| Formula | Space group | Case | Method | Remark | Result |
|---|---|---|---|---|---|
| Cs2La2SSe3 | P3m1 | +1.5% biaxial strain in the (0001) plane | r2SCAN+D3(BJ) | - | theoretical minimum direct energy gap 2.920 eV |
| HfZr2Se5S | Cm | - | r2SCAN+D3(BJ) | - | m_h* (harmonic average over directions) 0.583 m₀; frequency of the highest optical mode at Γ in the computed cell 296.4 cm⁻¹; formation energy referenced to the P-31m phases of HfZr2Se6 and HfZr2S6 1.098 meV/atom |
| NbMoCN | P-6m2 | - | AM05 | doubtful: it includes the strain energy of another functional's geometry | ΔE_f -0.6 eV/atom |
| Pb5SSe2Te2 | R-3m | - | PET-OMat-S (machine-learned potential) | - | ΔE_f -0.5 eV/atom |
| HfTa3Ga4Sb4 | I4mm | - | r2SCAN meta-GGA | doubtful: two programs disagree under PBEsol | cell parameter along the c axis 16.85 Å |
| Mo2AlNi | Cmmm | - | DFT-LDA | - | net magnetic moment μ 0.0 μB/atom |
| In4AlAs3Sb2 | R3m | -0.75% biaxial strain in the (0001) plane | r2SCAN meta-GGA | - | lattice parameter a 4.351 Å; cell parameter along the c axis 54.21 Å; density 5.351 g/cm^3; average nearest-neighbor distance ⟨d_NN⟩ 2.648 Å; minimum distance from As to its nearest neighbors 2.601 Å; d_max from As to its first coordination shell 2.659 Å |
| ordered Sr0.75Ca1.25As | C2 | shear strain of +3.38% between the [010] and [001] directions | SOGGA | - | lowest optical phonon frequency at Γ (imaginary shown as negative) 36.52 cm⁻¹ |